First-principles data

AsGeMo (No. 12) by r²SCAN => volume 16.9 Å³ per atom